Formula  Symmetry  Theory  Result
tetragonal Rb<sub>2</sub>KOsO<sub>4</sub>  I4/mmm  r2SCAN meta-GGA  maximum sphere-projected spin moment 0.33 μ_B
monoclinic UCu<sub>2</sub>Rb<sub>2</sub>Se<sub>4</sub>  #12  r²SCAN+rVV10  magnetization M 0.0 μB per atom
Ca4Pd3Ag  P4/mmm  r2SCAN meta-GGA  hyperbolic window width 0.00 eV; average interband contribution to Im(ε) in the 800–2500 nm range 36
monoclinic Ca<sub>4</sub>HoO(BO<sub>3</sub>)<sub>3</sub>  Cm  r²SCAN shifted to the HSE06 gap  n (λ = 589 nm, E at 19° to c) 1.71; n<sub>b</sub>(589 nm) 1.73; refractive index at 589 nm for light polarized at 30° to a 1.74